Computed values

Fe2O(SO4)2·6H2O (P-1, no. 2); r²SCAN+U; density: 2.11 g/cm³; energy above competing phases: 39 meV/atom
AgCu2AsS4 (I-42m, no. 121), (110) surface; r²SCAN (remark: may be polar); surface energy: 0.38 J/m²
La2PdSiO6 (C2/c, no. 15); r²SCAN; formation energy: -2.85 eV per atom
Fr4SnTe4 (I-42m); HSE; calculated least direct gap: 2.33 eV